HSE run on Au1 Nb2 (P4/nmm), (1 0 0) slab, 8.4 Å slab finished: density of states within about 0.2 eV of the Fermi energy = 0.419 states/eV per atom
r²SCAN+rVV10 run on VMnAl2 (F-43m), (110) surface, 8.3 Å film (remark: doubtful) finished: maximum site-projected spin moment = 3.362 Bohr magnetons
HSE run on Al3 In4 Sb7 (Cm), Bi atom occupying a Sb lattice site (Bi_Sb) (site 5 of 7), 1 in every 21 substituted finished: theoretical largest eigenvalue gap in the neighborhood of the Fermi level = 0.961 eV, theoretical occupied-unoccupied gap = 0.961 eV
HSE run on Ag1 Ca1 S3 Y1 (C2/m), P atom occupying a S lattice site (P_S) (next to 4 Ag and 2 Y), 1 in every 18 substituted finished: theoretical largest eigenvalue gap in the neighborhood of the Fermi level = 1.001 eV, theoretical occupied-unoccupied gap = 0.000 eV
r²SCAN run on 211 MAX phase V2AlC, Mn atom occupying an Al lattice site (Mn_Al), 1 in every 8 substituted finished: density of states within about 0.4 eV of the Fermi energy = 0.567 states/eV per atom, spin polarization near the Fermi level = -2.04 %, net μ_spin per cell = 2.768 Bohr magnetons, maximum site-projected spin moment = 3.787 Bohr magnetons
r²SCAN+SOC run on B1 N2 Ti4 (Cmcm), C atom occupying a N lattice site (C_N), 1 in every 12 substituted finished: density of states within about 0.4 eV of the Fermi energy = 0.448 states/eV per atom
HISS run on As2 Se3 (C2/m), W atom occupying an As lattice site (W_As) (3-fold site), 1 in every 12 substituted (remark: doubtful: the run may have ended in a false, metastable or unconverged electronic or spin state) finished: theoretical largest eigenvalue gap in the neighborhood of the Fermi level = 0.700 eV, theoretical occupied-unoccupied gap = 0.700 eV, net μ_spin per cell = 1 Bohr magnetons, maximum site-projected spin moment = 0.778 Bohr magnetons [experiment: undoped As2 Se3 (amorphous): optical gap 1.8 eV (bulk glass)]
HISS+SOC run on ordered Cs0.4Li0.6Br (C2/m), (0 1 0) slab, 6.5 Å slab finished: theoretical minimum direct band gap = 5.405 eV